Calculated properties

HISS run on VSnS4 in Pmn2_1, orthorhombic finished: max. atomic spin moment ms = 1.085 μ_B
DFT-HSE06 run on TlNiGaF6 in P312, trigonal, (11-20) facet, 10.4 Å thick layer finished: max. atomic spin moment ms = 1.801 μ_B